Simulation summary

GGA-PBEsol predicts that CoAg₂Cu₂Al₅ (Cm, No. 8) has a density of states within about 0.2 eV of the Fermi level of 0.300 states/eV per atom.
vdW-DF3-opt2 predicts that ScHfAu₄Si₂ (Amm2, No. 38) has a density of states within about 0.2 eV of the Fermi level of 0.312 states/eV per atom.